First-principles data

Sc2HfPd3Ge3 (Amm2) by r2SCAN => volume-specific absorption cross-section σ_abs/V of a small sphere in H₂O (400–700 nm) 14 μm²/μm³, volume-specific absorption cross-section σ_abs/V of a small sphere in H₂O (700–1350 nm) 6.2 μm²/μm³